First-principles data

HISS gives a Si dangling bond (backed by three N) with P in place of the Si near the interface of Si3N4 on the polar faces of Al0.25Ga0.75N (5.1 Å into the amorphous Si3N4 from interface 2, the N face, (000-1), of Al0.25Ga0.75N against Si3N4) (remark: one site in one model; a metastable level in HSE06; a nearby site is lower; a lower state of another sort isn't counted; the same calculation in HSE06 missed its lab check) a transition level above valence band of Al0.25Ga0.75N (+1/0) of 1.58 eV.

r2SCAN predicts that a complex of C on the Al site and Y on the Al site in alpha-aluminium oxide [R3̄c] (most stable geometry for each charge state) (remark: the supercell may bias an open shell's anisotropy; not checked against measurements) has a slope of the formation energy with tensile biaxial strain in the (001) plane (charge 0) of -222 meV/%, a slope of the formation energy with tensile strain under uniaxial stress along [100] (charge 0, minimum over orientations) of -117 meV/% and a slope of the formation energy with tensile strain under uniaxial stress along [100] (charge 0, maximum over orientations) of -35 meV/%.

transition-state theory on r2SCAN+rVV10 gives the reaction (O)2Si(SiCl3)Cl* + H2O → (O)2Si(SiCl3)(OH)* + HCl (co-reactant's ligand exchange; following O-H* + Si2Cl6 → O-Si(SiCl3)Cl2* + HCl and then O-H* + O-Si(SiCl3)Cl2* → (O)2Si(SiCl3)Cl* + HCl; the grafted Si is bonded to two O of the surface; SiCl3 = trichlorosilyl) on amorphous SiO₂ with a surface OH density of 4.1 nm⁻² (1.45 nm² supercell) (remark: this method missed its lab check on barriers; a higher saddle may lie on the way; one patch of a glass that a learned potential made) a log10 of the rate of crossing the barrier in s⁻¹ (from the gas at 1 Torr, per free site, 100 °C) of -1.0, a log10 of the rate of crossing the barrier in s⁻¹ (from the gas at 1 Torr, per free site, 200 °C) of -0.5, a log10 of the rate of crossing the barrier in s⁻¹ (from the gas at 1 Torr, per free site, 300 °C) of -0.2, a log10 of the rate of crossing the barrier in s⁻¹ (from the gas at 1 Torr, per free site, 400 °C) of 0.0, a log10 of the rate constant of crossing the barrier in s⁻¹ (from the adsorbed state, 100 °C) of 2.4 and a log10 of the rate constant of crossing the barrier in s⁻¹ (from the adsorbed state, 200 °C) of 4.2.

r2SCAN predicts that an O atom (bonded to 1 In, 1 Ga and 1 Zn; 3.13 Å from the defect) at an O vacancy holding two H (charge +2; as one H on metal and a hydroxyl; the missing O was bonded to 1 In, 1 Ga and 1 Zn; nearest metals Ga at 2.1 Å, Zn at 2.2 Å, In at 2.7 Å, Ga at 2.8 Å and Zn at 3.1 Å) in amorphous In-Ga-Zn-O (In:Ga:Zn = 1:4:1) (remark: such values missed their lab check; a learned potential made the glass) has a quadrupole coupling C_Q of ¹⁷O of 5.59 MHz and a field-gradient asymmetry η of 0.55.

r2SCAN+rVV10 predicts that Cl2 adsorbed on fluorinated rutile TiO2(110), with 5.2 terminal F and 5.2 bridging F per nm² (coverage 0.87 per nm², intact) (remark: the surface is metastable, as it has a lower form) has a net Bader charge on the adsorbate of 0.03 e and a vacuum level shift on adsorption of -0.05 eV.

r2SCAN+rVV10 gives the band of the antisymmetric N-H stretch of NH2 bonded to Hf and Si (one mode per cell) at the reacting site after the step N-H* + Hf(NEtMe)4 → N-Hf(NEtMe)3* + HNEtMe on 2×1-reconstructed (100) face of silicon with each row consisting of identically oriented NH₂–Si–Si–H dimers (cell area 1.2 nm²) (remark: not checked against measurements; the product may have lower forms) an infrared intensity (per cell, field normal to the surface) of 0.1 km/mol.

r2SCAN predicts that an O atom (bonded to 3 Ga at 1.79 to 2.08 Å) in amorphous oxide of In and Ga in the atomic ratio 1:2 (undefected host, quenched structure no. 4) (remark: such values missed their lab check; a learned potential made the glass) has a quadrupole coupling C_Q of ¹⁷O of 4.67 MHz and a field-gradient asymmetry η of 0.75.

r2SCAN predicts that an Au atom occupying an Ti site in amorphous TiB₂ (mean value over the sites sampled) (remark: not checked against measurements; a learned potential made the glass) has a substitution energy (against bulk Au and bulk Ti) of 3.28 eV.

HSE06 gives a complex of Si on the Hf site and an O vacancy defect in ordered Hf₀.₅Zr₀.₅O₂ [Pc] (O position, neighbour shell 2 Hf + 1 Zr averaging 2.11 Å, spin moment 1 μB at q = +1, 0 μB at q = 0, metastable at q = +1) (remark: it has rearranged away from the named sites; one charge is never the lowest (negative U); such values missed their lab check) an emission width at 0 K (electron capture at charge +1) of 0.55 eV.

r2SCAN+rVV10 predicts that a free-standing (001) slab of monoclinic (P21/c) HfO₂ with 6 cation layers (bare 2×1 supercell of 53 Å² with 1 Ca substituting for Hf and 1 O vacancy, dopants in cation layer 2 from the surface) (remark: not checked against measurements; includes a lasting rearrangement of the host; includes a move of the O vacancy to the surface) has a mean change on doping in the bond vectors of cation layer 1 (counted from the face near the dopants) of 0.78 Å, a mean change on doping in the bond vectors of cation layer 2 (counted from the face near the dopants) of 0.78 Å, a mean change on doping in the bond vectors of cation layer 3 (counted from the face near the dopants) of 0.29 Å, a mean change on doping in the bond vectors of cation layer 4 (counted from the face near the dopants) of 0.13 Å, a mean change on doping in the bond vectors of cation layer 5 (counted from the face near the dopants) of 0.07 Å and a mean change on doping in the bond vectors of cation layer 6 (counted from the face near the dopants) of 0.05 Å.

HSE06 on r2SCAN geometries predicts that an O atom (bonded to 1 Ga and 2 Zn; 3.18 Å from the defect) at an O vacancy holding one H (charge -1; as H on metal; the missing O was bonded to 5 Zn; nearest metals Zn at 2.0 Å, Zn at 2.0 Å, Zn at 2.2 Å, Zn at 2.4 Å and Zn at 2.5 Å) in amorphous oxide of Ga and Zn in the atomic ratio 1:5 (remark: such values missed their lab check; a learned potential made the glass; it may ionize in a larger cell; metals trap two of the electrons, and in HSE06 such forms are almost never as stable as charge +1) has a quadrupole coupling C_Q of ¹⁷O of 4.74 MHz.

r2SCAN + T-matrix and Boltzmann transport predicts that interstitial Fe in IGZO [R3m] (ordered cell, 1 × 10²⁰ defects per cm³, each with charge +3 and 5 unpaired electrons, no phonon scattering by free carriers) (remark: this method missed its lab check on dopants that give free carriers; the defect's scattering is probably a little low; leaves out scattering by the defect's spin or reorientation; the real, disordered material conducts heat much less well) has a mean phonon-defect scattering rate (1.5 THz) of 9.3 ns⁻¹.

ωB97M-V/C-PCM//B3LYP-D4 predicts that Si-Si bond scission by HF(aq) in Si(OH)₃-Si(GeH₃)₃ (a molecular model of SiGe) (3 additional explicit waters, etchant concentration 1 mol/L, associative mechanism, alternative to the lowest-energy path located) (remark: this method missed its lab check) has a Gibbs energy barrier at 25 °C (largest rise from the reactants or any minimum reached first) of 77.2 kJ/mol.

PBE0-D3(BJ)//ωB97X-D3(BJ) gives the reactant complex of the gas-phase protolysis Ta(CH3O)I4 + CH3OH → Ta(CH3O)2I3 + HI (singlet) (remark: not checked against measurements) an enthalpy at 298 K relative to the separated reactants of -81.6 kJ/mol.

r2SCAN-D4/SMD//B3LYP-D4 with no outer waters gives the aqueous conversion of [Y(H2PO4)2(H2O)6]⁺ (square antiprismatic, singlet, ligand bound by 2 phosphoryl O, protonated at phosphoryl O ×4) to [Y(H2PO4)2(H2O)5]⁺ (dodecahedral, singlet, ligand bound by 2 phosphoryl O and 1 phosphoryl OH, protonated at coordinated phosphoryl O and phosphoryl O ×3) (balanced by liquid water; ligand, in any protonation state: phosphate) (remark: not checked against measurements) a standard Gibbs energy change at 25 °C of 17.1 kJ/mol.

r2SCAN+rVV10//rev-vdW-DF2 predicts that adsorbed SiH₃SiHSiH₃ on the silicon-terminated (110) surface of Mo₃Si already bearing 3.0 CO per square nanometer (surface cell area 1.35 nm²) (remark: the same calculation in rev-vdW-DF2 missed its lab check on clean surfaces; an adsorbate has partly split) has a formation energy (against SiH4(g) and H2(g)) of -2.23 eV and a change in adsorption energy from the clean surface (positive if weaker) of -0.01 eV.

r2SCAN ΔSCF predicts that Cr on the Zr site in monoclinic zirconium oxide [P2₁/c] (charge +2, atom: O with 1 Cr at 1.67 Å and 2 Zr at 2.40 to 2.47 Å, 1.7 Å from the defect) (remark: such values missed their lab check; metastable, as the same atoms form a lower defect; the ground state's spin is unsure) has an initial-state part of the O 1s shift (relative to the same site in the perfect crystal) of 2.60 eV.

r2SCAN gives platinum dialuminide [Fm3̄m] (C1 (fluorite) structure, pulled along [111] with a hydrostatic tensile preload held at 2 GPa, other stresses relaxed, stress and strain net of the preload) (remark: past the first instability in r2SCAN) a volume change (at 17.5% tensile strain) of 4.3 %, a volume change (at 20% tensile strain) of 4.9 %, a volume change (at 22.5% tensile strain) of 5.5 %, a volume change (at 25% tensile strain) of 6.6 %, a volume change (at 27.5% tensile strain) of 7.9 % and a volume change (at 30% tensile strain) of 9.5 %.

LAK on r2SCAN geometries predicts that an O atom (bonded to 1 Ga and 2 Zn; 3.84 Å from the defect) at an O vacancy (charge +2; the missing O was bonded to 2 Ga and 1 Zn; nearest metals Ga at 1.7 Å, Ga at 2.3 Å, Zn at 2.5 Å, Ga at 3.4 Å and Zn at 3.7 Å) in amorphous In-Ga-Zn oxide (In:Ga:Zn = 2:3:1) (remark: such values missed their lab check; a learned potential made the glass; includes a lasting rearrangement of the glass) has a quadrupole coupling C_Q of ¹⁷O of 3.51 MHz.

binary-encounter-Bethe (BEB) theory on Hartree-Fock orbitals with an ωB97M-V threshold gives gaseous Rh(Me-amd)2 (name: bis(N,N'-dimethylacetamidinato)rhodium) (remark: not checked against measurements) an electron-impact ionization rate coefficient (Maxwellian electrons, kT = 2 eV) of 1.4e-15 m³/s and an electron-impact ionization rate coefficient (Maxwellian electrons, kT = 3 eV) of 8.6e-15 m³/s.

harmonic transition-state theory on RPBE//rev-vdW-DF2 predicts that the reaction Si3H8* → SiH3SiH2* + SiH3* on Ru/Si-terminated CsCl-type RuSi(110) precovered with 2.1 tmm per nm² (0.97 nm² cell, tmm: trimethylenemethane) (remark: an adsorbate has partly split; it may split as it lands; the barrier may be far too high, as the path may not begin at the reactant's lowest pose; the layer rearranges into a higher form than its reference, and a lower one may exist) has a log10 of the forward rate constant in s⁻¹ (200 °C) of -2.8, a log10 of the forward rate constant in s⁻¹ (300 °C) of 0.1 and a log10 of the forward rate constant in s⁻¹ (400 °C) of 2.3.

PBE0-D3(BJ)/SMD//B3LYP-D4 predicts that acid hydrolysis of the Ge–Si bond in the SiGe cluster model Ge(OH)₃-SiH₃ by aqueous H₃O⁺ (3 additional explicit water molecules, 1 M etchant, dissociative pathway) (remark: this method missed its lab check; probably too high, as the hydronium must stay beside the bond) has a Gibbs energy of the reactant complex relative to the separated reactants (25 °C) of 11.8 kJ/mol, a Gibbs energy of the first transition state relative to the separated reactants (Ge-Si breaks and H transfer, 25 °C) of 220.7 kJ/mol, a Gibbs energy of the intermediate relative to the separated reactants (with the bond broken and nothing in its place, 25 °C) of 165.7 kJ/mol and a Gibbs energy of the product complex relative to the separated reactants (25 °C) of 30.3 kJ/mol.

r2SCAN+rVV10 predicts that the band of the Al-C stretch of CH3 bonded to Al (mixed with the rock of CH3 bonded to Al; one mode per cell) at the reacting site after the step AlMe3 → AlMe2* + Me* on adsorbate-free Ru(0001) (cell area 1.0 nm²) (remark: such values missed their lab check in r2SCAN+rVV10; the product may have lower forms) has a harmonic wavenumber of 652 cm-1.

HSE06 on r2SCAN geometries predicts that a Ga atom (neighbours O at 1.83, 1.90 and 1.91 Å; nearest metal Ga at 3.12 Å; 1.72 Å from the defect) with the most spin in its sphere at an O vacancy holding one H (charge 0; as H on metal; the missing O was bonded to 3 Ga; nearest metals Ga at 1.7 Å, Ga at 1.9 Å, Ga at 2.3 Å, Zn at 3.4 Å and Zn at 3.7 Å) in amorphous oxide of Ga and Zn in the atomic ratio 1:2 (remark: not checked against measurements; a learned potential made the glass; it may ionize in a larger cell; this method's Ga and In couplings were 30 to 70% too small in two measured radicals; the isotropic part lacks core polarization; this form is never the stable one in HSE06) has an isotropic ⁶⁹Ga hyperfine coupling of 3274 MHz, a principal ⁶⁹Ga hyperfine value (smallest in size) of 3209 MHz, a principal ⁶⁹Ga hyperfine value (middle in size) of 3210 MHz and a principal ⁶⁹Ga hyperfine value (largest in size) of 3404 MHz.